Computed values

Formula	Symmetry	Functional	Density of states within about 0.2 eV of the Fermi energy [states/eV per atom]
Li$_{2}$GaPTe	P4/mmm	r²SCAN+D3(BJ)	0.226